When Ga on Si's site near the interface of Si3N4 on the polar faces of GaN (5.0 Å into the amorphous Si3N4 from interface 2, the N face, (000-1), of GaN against Si3N4, at a site bonded to 4 N) is calculated with HSE06 (remark: one site in one model; shallow levels aren't counted), the thermodynamically stable charge state for E_F at the GaN valence band maximum is 1 e and the thermodynamically stable charge state at E_F = E_CBM in GaN is -1 e.
When N_O near the SiO₂/GaN polar-face interfaces (2.6 Å into amorphous SiO₂ from interface 2 (N face, (000-1), of GaN), site bonded to 2 Si) is calculated with r2SCAN (remark: one site in one model; shallow levels aren't counted; includes a wider rearrangement of the stack), the thermodynamically stable charge state for E_F at the GaN valence band maximum is 2 e and the thermodynamically stable charge state at E_F = E_CBM in GaN is -1 e.